HfCrS$_2$Te$_2$ (space group P2/m) was studied in rev-vdW-DF2, where its mean layer spacing equals 6.311 Å.